Calculated properties

amorphous InGaZnO4 (cooled at 3 K/ps), O atom (neighbours Ga at 1.87 Å (which has 5 O), Zn at 2.05 Å (4 O), In at 2.14 Å (6 O), Zn at 2.17 Å (5 O); 3.65 Å from the defect) at interstitial H (charge -1; as H on metal; nearest metals In at 1.9 Å, Zn at 1.9 Å, Zn at 2.5 Å, In at 3.2 Å and In at 3.3 Å)
functional: r2SCAN ΔSCF
remark: not checked against measurements; a learned potential made the glass; usually not the lowest form at this charge; includes a lasting rearrangement of the glass; without the cell's charged background, about 0.2 eV higher per unit of positive charge
O 1s core-level shift (CLS) from the mean O binding energy in the pristine film: -0.82 eV